First-principles data

HISS run on interstitial O near the interface of SiO2 with the polar 4H-SiC faces, (0001) and (000-1), 0.3 Å deep on the 4H-SiC side of interface 1, Si-face 4H-SiC(0001)/SiO2, 1 C + 1 Si bonds at q = 0, 4 Si bonds at q = -2 (remark: one site in one model; one charge is only metastable; its depth differs with its charge; the same calculation in HSE06 missed its lab check) finished: transition level above valence band of 4H-SiC (0/-1) = 6.81 eV, transition level above valence band of 4H-SiC (0/-2) = 4.06 eV